- orthorhombic ordered Ge₀.₂₅Si₀.₇₅O₂ (space group Immm, no. 71), biaxially strained by +3% in the (010) plane: PBEsol cell parameter a 5.627 angstrom, cell parameter along the b axis 5.934 angstrom, unit-cell edge length c 6.221 angstrom, density ρ 4.555 g/cc, average nearest-neighbor distance 1.807 angstrom, d_min(Si–first shell) 1.778 angstrom